Simulation summary

DFT-HSE06 predicts that Sn2As2Te5 (P-3m1) has a calculated width of the largest electronic gap close to E<sub>F</sub> of 0.277 eV and a calculated gap between the highest occupied and lowest unoccupied levels of 0.277 eV.

DD-RSH-CAM gives NaSrLaBr<sub>6</sub> (#143) a calculated width of the largest electronic gap close to E<sub>F</sub> of 6.426 eV and a calculated gap between the highest occupied and lowest unoccupied levels of 6.426 eV.

SCAN0 predicts that the neutral oxygen vacancy (VO) (next to 1 Ni and 2 Te) in NiTeO<sub>4</sub> (#74) (24-atom cell) (remark: not the ground state) has a calculated width of the largest electronic gap close to E<sub>F</sub> of 3.703 eV, a calculated gap between the highest occupied and lowest unoccupied levels of 3.703 eV, a net spin magnetisation per cell of 8 Bohr magnetons and a maximum site-projected spin moment of 1.755 Bohr magnetons.

GW (G₀W₀@r2SCAN) gives a neutral O vacancy (site 2 of 3) in GeSi4O10 (F222) (30-atom cell) a calculated width of the largest electronic gap close to E<sub>F</sub> of 8.555 eV and a calculated gap between the highest occupied and lowest unoccupied levels of 8.555 eV.

DFT-PBEsol gives a ruthenium-on-iron substitution (RuFe) in Ba<sub>3</sub>MgFe<sub>2</sub>O<sub>9</sub> (#164) (1 in 6) (remark: doubtful) a calculated width of the largest electronic gap close to E<sub>F</sub> of 0.301 eV.

B3PW91 predicts that a rubidium-on-thallium substitution (RbTl) (8-fold site) in Tl<sub>3</sub>CoCl<sub>5</sub> (#140) (1 in 12) has a calculated width of the largest electronic gap close to E<sub>F</sub> of 3.847 eV, a calculated gap between the highest occupied and lowest unoccupied levels of 3.847 eV, a net spin magnetisation per cell of 12 Bohr magnetons and a maximum site-projected spin moment of 2.600 Bohr magnetons.

r2SCAN+D3(BJ)-ATM predicts that a phosphorus-on-oxygen substitution (PO) in Ca<sub>4</sub>IrO<sub>6</sub> (#167) (8.33% P) has a calculated width of the largest electronic gap close to E<sub>F</sub> of 1.080 eV and a calculated gap between the highest occupied and lowest unoccupied levels of 0.202 eV.

HSE06+D3(BJ) gives HfSnPtSe<sub>6</sub> (#8) a calculated width of the largest electronic gap close to E<sub>F</sub> of 1.409 eV and a calculated gap between the highest occupied and lowest unoccupied levels of 1.409 eV.